DFT results

## Gd<sub>3</sub>LaO<sub>6</sub> (space group P3m1)
DFT (PBE) results
maximum site-projected spin moment: 6.790 μB